Computed values

Calculations on a (110) slab of ZrTiN2 (space group P4/mmm, tetragonal) (8.9-Å-thick slab) with PBE yield an average nearest-neighbour interatomic distance of 2.130 Å, a z_max − z_min of the slab's atomic positions of 6.834 Å and a shortest interatomic distance of 2.011 Å.

With PBEsol, we obtain for a (100) slab of cadmium oxide (space group P4_2/mnm, tetragonal) (6.1-Å-thick slab) an average nearest-neighbour interatomic distance of 2.095 Å, a z_max − z_min of the slab's atomic positions of 3.654 Å and a shortest interatomic distance of 2.080 Å.

With PBEsol, we obtain for a (010) slab of HZO (space group P2_1/m, monoclinic) (5.4-Å-thick slab) an average nearest-neighbour interatomic distance of 2.068 Å, a z_max − z_min of the slab's atomic positions of 4.607 Å and a shortest interatomic distance of 2.008 Å.

Calculations on the (001) surface of HfVSe4 (space group P21/c) (11.9 Å film) with PBEsol yield an average nearest-neighbour interatomic distance of 2.428 Å, a z_max − z_min of the slab's atomic positions of 10.41 Å and a shortest interatomic distance of 2.292 Å.

With r²SCAN, we obtain for a (010) slab of InAl2Sb3 (space group Imm2, orthorhombic) (20.2-Å-thick slab) an average nearest-neighbour interatomic distance of 2.692 Å, a z_max − z_min of the slab's atomic positions of 18.54 Å and a shortest interatomic distance of 2.644 Å.

With PBEsol, we obtain for a (110) slab of B2 MgLi (space group Pm-3m, cubic) (14.5-Å-thick slab) an average nearest-neighbour interatomic distance of 2.936 Å, a z_max − z_min of the slab's atomic positions of 12.51 Å and a shortest interatomic distance of 2.906 Å.

Calculations on a (100) slab of C54 titanium digermanide (space group Fddd, orthorhombic) (5.0-Å-thick slab) with PBEsol yield an average nearest-neighbour interatomic distance of 2.507 Å, a z_max − z_min of the slab's atomic positions of 3.436 Å and a shortest interatomic distance of 2.460 Å.

With PBEsol, we obtain for a (100) slab of argutite (germanium dioxide) (6.6-Å-thick slab) an average nearest-neighbour interatomic distance of 1.848 Å, a z_max − z_min of the slab's atomic positions of 6.357 Å and a shortest interatomic distance of 1.823 Å.